DFT results

At the HISS level, an O₂Si-back-bonded Si dangling bond near the SiO2/Si(110) interface (1.4 Å into the amorphous SiO2 from interface 1, total charge 0, reaction: Si-H + H′2 → Si-H′ + HH′) (remark: one path at one site in one model; the same calculation in HSE06 missed its lab check) shows a forward barrier of 2.19 eV, a reverse barrier of 2.58 eV and a reaction energy (final less initial state) of -0.39 eV.
According to LC-ωPBE, a threefold-coordinated Si atom (two Si neighbors, one Ge neighbor, one dangling bond) near the interface of nitrided SiO2 on Si0.75Ge0.25(110) strained to the in-plane lattice constant of Si (0.9 Å into the Si0.75Ge0.25 from interface 2, total charge 0, reaction: Si• + H2 → Si-H + H) (remark: one path at one site in one model; the released atom ends up bonded, not free; the same calculation in HSE06 missed its lab check) has a forward barrier of 1.30 eV, a reverse barrier of 1.10 eV and a reaction energy (final less initial state) of 0.20 eV.